Crystal	Symmetry	Theory	Density of states N(E) averaged over approximately E_F ± 0.4 eV [states/eV per atom]
AlTlBiAsTe4	P2/m	MGGAC	0.315
LaLuAg2Cu2Zn6	Imm2	HSE06	0.397
YMgPt2Sb2	P-4m2	TPSS	0.328
RhNiMg2	P4/mmm	optB86b-vdW	0.509